Computed values

## CdZnTe2 in R3m, neutral Te interstitial, 28-atom cell, from the pure elements
r²SCAN results
defect formation enthalpy ΔHf: 1.74 eV

## Al4P3As in Pm, neutral P interstitial, 32-atom cell, from the pure elements
PBE results
remark: doubtful: it includes the strain energy of another functional's geometry
defect formation enthalpy ΔHf: 3.27 eV